Simulation summary

crystal; case; method; result
silicon-doped o-HfO2 (Pbcn), dopant content 6.25% of cation sites; epitaxial constraint: polar phase (001), biaxial strain +3%, orientation of lowest energy for this phase, 1 SQS, Hf30Si2O64; r2SCAN+rVV10; "effective coordination number (ECN) of Si 5.4; mean bond length around Si 1.786 Å; effective coordination number (ECN) of Hf 5.9; mean bond length around Hf 2.092 Å; effective coordination number (ECN) of O 2.8; mean bond length around O 2.057 Å"
Pca2₁ ZrO2 with 6.25% Si on the cation sites; epitaxial constraint: polar phase (001), biaxial strain 0%, orientation of lowest energy for this phase, 1 SQS, Zr30Si2O64; r2SCAN+rVV10; "effective coordination number (ECN) of Si 4.8; mean bond length around Si 1.733 Å; effective coordination number (ECN) of Zr 6.4; mean bond length around Zr 2.131 Å; effective coordination number (ECN) of O 3.0; mean bond length around O 2.082 Å"